Simulation summary

vdW-DF2 gives NaMg2AlS4 (I-42m) an average electron effective mass of 0.27 m0.